interstitial carbon at the asymmetric 35.4° Σ27 grain boundary (1 -4 1)/(-11 -4 5) in face-centred cubic rhodium (number 16 of 129 candidate sites, most stable first, ranked by a machine-learned force field, solute areal density 1.09 nm⁻²) was studied in RPBE (remark: not checked against measurements), where its E_seg relative to the most stable site in bulk Rh (negative if bound) equals -0.53 eV.

Within HSE06 on r²SCAN geometries, an O atom (neighbours Ga at 1.82 Å (which has 3 O), Ga at 1.87 Å (5 O), Ga at 1.89 Å (5 O); 3.2 Å from the defect) at an O vacancy (charge +1; the missing O was bonded to 3 Ga; nearest metals Ga at 1.8 Å, Ga at 1.9 Å, Ga at 2.2 Å, Ga at 3.4 Å and Ga at 3.5 Å) in glassy Ga2O3 (remark: not checked against measurements; a learned potential made the glass; this form is never the stable one in HSE06) is found to have a Fermi contact coupling A_iso of ¹⁷O of -47.9 MHz, a ¹⁷O hyperfine coupling Axx (smallest-magnitude principal value) of -40.1 MHz, a principal value of A(¹⁷O) with the second-largest magnitude of -40.4 MHz and a principal ¹⁷O HFCC (largest in magnitude) of -63.2 MHz.

Within r²SCAN-D4/SMD//B3LYP-D4 with no outer waters, the aqueous conversion of [Ga(C2O4)(OH)(H2O)3] (octahedral, singlet, ligand bound by 2 carboxyl O) to [Ga(C2O4)(OH)(H2O)2] (trigonal bipyramidal, singlet, ligand bound by 2 carboxyl O) (balanced by liquid water; ligand, in any protonation state: oxalate) (remark: not checked against measurements) is found to have a ΔG°(25 °C) of 14.9 kJ/mol.

Within HISS, an O vacancy holding two H in amorphous InGaZnO4 of low density (5.53 g/cm³) (remark: a learned potential made the glass; not checked against measurements) is found to have a standard deviation of the ε(+2/0) transition level across defect sites of 0.16 eV and a site-to-site standard deviation of the +2/0 thermodynamic transition level, allowing any energy-lowering hop in each charge state of 0.16 eV.

The Va_O-C_O complex in alpha-Al2O3 (q = +2) was studied in DFT (r2SCAN) (remark: such values missed their lab check, which had only other elements), where its initial-state Al 2p core-level binding energy shift relative to the pristine crystal for an atom 1.6 Å from the defect center equals 0.38 eV, its initial-state Al 2p core-level binding energy shift relative to the pristine crystal for an atom 2.3 Å from the defect center equals 0.41 eV, its Al 2p binding energy shift from the defect-free crystal in the initial-state approximation, for one atom 2.4 Å from the defect centre (lower value of 2 site types at this distance) equals 0.90 eV, its initial-state Al 2p core-level binding energy shift relative to the pristine crystal for an atom 2.4 Å from the defect center (higher value of 2 inequivalent site types at that distance) equals 1.25 eV, its initial-state Al 2p core-level binding energy shift relative to the pristine crystal for an atom 2.5 Å from the defect center equals 1.02 eV and its initial-state Al 2p core-level binding energy shift relative to the pristine crystal for an atom 2.9 Å from the defect center equals 0.90 eV.

Within DFT (LDA), wurtzite AlN alloyed with Zn and Si at 8.33% and 8.33% of the cation sites, respectively ((0001) film, εxx = εyy = 0%, single SQS cell (Al40Zn4Si4N48), single ferroelectric domain) (remark: not checked against measurements) is found to have a stiffness matrix element C11 of 387 GPa, a stiffness matrix element C12 of 143 GPa, a stiffness matrix element C13 of 113 GPa, a stiffness matrix element C33 of 369 GPa and a stiffness matrix element C44 of 110 GPa.

Within r²SCAN ΔSCF on r²SCAN+rVV10 geometries, a C atom (in C5H10O2; bonded to 2 O and C, and to C of the surface) of reacted tBuCOOH (turned into C6H13O2 (with CH3 from the slab, on Si)) on a-SiO2 (4.1 Si-CH3/nm²) (adsorption density 0.69 nm⁻²) (remark: not checked against measurements; one small patch, and a learned potential made the glass; other products may be lower) is found to have a core-level C 1s binding-energy shift (relative to C bonded to 2 O and C in gaseous tBuCOOH) of -1.81 eV, an initial-state part of the C 1s shift (relative to C bonded to 2 O and C in gaseous tBuCOOH) of -0.39 eV and a final-state (screening) part of the C 1s shift (relative to C bonded to 2 O and C in gaseous tBuCOOH) of -1.42 eV.

Within HSE06 on r²SCAN geometries, an In atom (bonded to 6 O at 2.09 to 2.57 Å) in non-crystalline In–Ga–Zn oxide with [In]:[Ga]:[Zn] = 10:1:1 (undefected host, quenched structure no. 1) (remark: such values missed their lab check, which had only other elements; a learned potential made the glass) is found to have a nuclear quadrupole interaction constant C_Q(¹¹⁵In) of 214 MHz.

Within harmonic transition-state theory on optB88-vdW//rev-vdW-DF2, the reaction CH2CHC(O)CHCHCHC* + O* → CH2CHC(O)CHCCHC* + OH* on Ni(111) (remark: the same calculation in rev-vdW-DF2 missed its lab check on barriers) is found to have a log10(k_rev/s⁻¹) at 300 °C, per site at unit coverages of 4.0.

the gas-phase ligand exchange MoF6 + Si2H6 → MoHF5 + SiH3SiH2F was studied in ωB97M-V//ωB97X-D3(BJ) (remark: not checked against measurements), where its enthalpy change from reactants to products at 298 K equals -5.5 kJ/mol, its ΔG_rxn (100 °C, 1 bar) equals -19.9 kJ/mol, its ΔG_rxn (200 °C, 1 bar) equals -23.4 kJ/mol, its ΔG_rxn (300 °C, 1 bar) equals -26.8 kJ/mol and its ΔG_rxn (400 °C, 1 bar) equals -30.2 kJ/mol.

Within PBEsol on HSE06 geometries, C on N's site next to P on Si's site in beta-Si3N4 (P63/m) (charge -1, spin 1/2, on the N site with 3 Si at a mean 1.74 Å, about Cs symmetry, nucleus: Si with 4 N at 1.74 to 1.77 Å, 3.02 Å from the atom with the most spin) (remark: this charge is never the stable one; the isotropic part lacks core polarization) is found to have a ²⁹Si isotropic hyperfine coupling constant of -34.6 MHz and an anisotropic part b of the silicon-29 hyperfine interaction (where A∥ = a + 2b) of -1.08 MHz.

Cl–H bond cleavage in adsorbed HCl on W(110), leaving Cl* and H* was studied in rev-vdW-DF2 (remark: the saddle is mainly another motion than the bond's breaking), where its stretched Cl-H bond length in the TS geometry (bond breaking) equals 1.32 Å, its imaginary frequency of the transition state (magnitude, rigid slab) equals 234 cm^-1 and its net Bader charge on the adsorbate in the activated complex equals -0.03 e.